Computed values

When vanadium on the Cr site in Cr3Ga [Pm-3n, no. 223] (1 in 24) is calculated with r2SCAN, the mean density of states in a window of roughly ±0.4 eV centred on EF is 0.616 states/eV per atom.
We ran PBE on S substituting for P in LiCu2P2 [I4/mmm] (10% S) and found that its mean density of states in a window of roughly ±0.4 eV centred on EF is 0.199 states/eV per atom.
We ran LDA on neutral antisite S on the Sn sublattice in HfSnTe3S [Pm, no. 6] (24-atom cell) (remark: doubtful: the average over energy may be far from the value at the Fermi level itself, and can even change the other way) and found that its mean density of states in a window of roughly ±0.4 eV centred on EF is 0.295 states/eV per atom.
When Pt on the Ni site (next to 8 Ni and 4 Si) in Ni6GaSi [P4/mmm, no. 123] (16.7% Pt) is calculated with PBEsol (remark: doubtful), the mean density of states in a window of roughly ±0.4 eV centred on EF is 0.707 states/eV per atom.
We ran LAK on Li2Fe2CS [P4mm] (remark: doubtful) and found that its mean density of states in a window of roughly ±0.4 eV centred on EF is 0.374 states/eV per atom.
When Co5Pd [R32, no. 155] is calculated with PBEsol, the mean density of states in a window of roughly ±0.4 eV centred on EF is 0.945 states/eV per atom, the degree of spin polarisation around EF is -60.80 % and the largest local magnetic moment (spin contribution) is 1.694 μ_B.
When Al on the B site in LaB6 [Pm-3m, no. 221] (8.33% Al) is calculated with PBE+D4, the mean density of states in a window of roughly ±0.4 eV centred on EF is 0.147 states/eV per atom.
When PdPtCd4MgZn [Fmm2, no. 42] is calculated with r2SCAN, the mean density of states in a window of roughly ±0.4 eV centred on EF is 0.346 states/eV per atom.
We ran PBE+D4 on a neutral N vacancy in GaAlNAs [P3m1] (36-atom cell) and found that its mean density of states in a window of roughly ±0.4 eV centred on EF is 0.199 states/eV per atom.
When Hf4Se3Te5 [P3m1, no. 156] is calculated with vdW-DF-cx, the mean density of states in a window of roughly ±0.4 eV centred on EF is 0.241 states/eV per atom.
When neutral antisite Si on the Ge sublattice (site 1 of 2) in Si2CGe [R3m, no. 160] (32-atom cell) is calculated with PBEsol, the mean density of states in a window of roughly ±0.4 eV centred on EF is 0.206 states/eV per atom.
We ran PBE on Zr2MoWTe16 [I422] and found that its mean density of states in a window of roughly ±0.4 eV centred on EF is 0.330 states/eV per atom.